r²SCAN gives Hf2Sn6PS15 (space group Cm) (far pair) a d_min(P–P) of 6.208 Å.
r2SCAN+D3(BJ) gives In7Sb7S7P2Te12 (space group P1) (middle pair) a d_min(P–P) of 5.686 Å.
r²SCAN predicts that Hg9Zn9P2S16 (space group Cm) (close pair) has a d_min(P–P) of 3.569 Å.
PBEsol predicts that Ge15P (space group C2/m) (far pair) has a d_min(P–P) of 4.756 Å.